Computed values

Crystal, Symmetry, Case, Method, Remark, Result
Si, -, "defect pair of substitutional N and an O interstitial, charge +1, Cs symmetry, local vibrational mode: the 2nd highest of 3", HSE06 at r²SCAN's lattice, -, "harmonic mode frequency ω (64-site supercell, Brillouin zone sampled at one point) 651 cm-1"
CuAl (001) surface, "C2/m, No. 12", "outer planes as cut: Al/Cu/Cu/Al2Cu at depths of 0.0/1.2/1.3/2.6 Å, axes: 12.1 × 4.1 × 6.9 Å", RPBE//rev-vdW-DF2, not checked against measurements, work function Φ 4.33 eV
gas-phase dissociative ionization e⁻ + HfCl3(OtBu) → HfCl2(OtBu)⁺ + Cl + 2 e⁻, -, -, r²SCAN-D4//ωB97X-D3(BJ), not checked against measurements, thermochemical threshold at 0 K 12.23 eV
"In-Ga-Zn oxide (amorphous, 5:1:3 metal atomic ratio)", -, "O atom (neighbours Ga at 1.84 Å (which has 5 O), In at 2.10 Å (5 O), In at 2.11 Å (5 O)), quenched sample no. 4, free of defects, convolved with a 1 eV broadening function, energies calibrated on the observed peak of ZnO", r²SCAN with half a core hole, not checked against measurements; a learned potential made the glass, "X-ray absorption cross-section σ at O K-edge peak 1 of 3 0.59 Mb; O K-edge absorption cross section at the 2nd of 3 peaks 0.95 Mb; O K-edge XAS peak height (absolute cross section, 3rd of 3 peaks) 1.05 Mb"
"TiO₂:Sc (rutile, 2 Sc_Ti + 1 V_O in 8 f.u.)", -, "min-energy config. found, (110) film, +2% biaxial strain, SG Imm2, ideal rutile axes, a ≤ b", r²SCAN+rVV10, this method missed its lab check; functionals disagree on whether it's polar; for one orientation of the dopants; r2SCAN+rVV10 missed a lab check of how strain shifts anatase's soft mode; undoped rutile TiO2 comes out much too soft, polar soft-mode frequency ωSM along a 95 cm-1; soft TO mode frequency for E ∥ b 95 cm-1; soft-mode frequency ωs in the c direction 203 cm-1; proportion of the ionic dielectric response along a arising from the soft phonon 0.79; soft-mode fraction of the ionic dielectric constant along b 0.79; relative contribution of the soft mode to the lattice dielectric constant along c 0.36
gas-phase protolysis Rh(acac)(cod) + HCOOH → Rh(HCOO)(cod) + Hacac, -, "Hacac: acetylacetone (enol), acac: acetylacetonate, cod: 1,5-cyclooctadiene", ωB97X-D3(BJ), -, activation entropy ΔS‡ at 298 K and 1 bar for the singlet pathway from isolated reactants -174.0 J/(mol K); ZPE correction to the singlet barrier height measured from the isolated reactants -8.0 kJ mol⁻¹
an O vacancy with added H near the interface of amorphous Al2O3 on amorphous InGa3Zn2O8, -, 4.9 Å into the amorphous InGa3Zn2O8 from interface 1, TASK, one site in one model; shallow levels aren't counted; the passivant doesn't stay bonded at the defect; includes a wider rearrangement of the stack; its depth differs with its charge, thermodynamically stable charge state with EF at the valence band maximum of amorphous InGa₃Zn₂O₈ 3 e; stable defect charge for the Fermi level at the bottom of the conduction band of amorphous InGa₃Zn₂O₈ 1 e
Ag self-diffusion in bulk fcc Ag, -, -, DFT-r2SCAN, this method missed its lab check, Evf of Ag 0.84 eV; formation energy of the Ag self-interstitial atom (SIA) 2.99 eV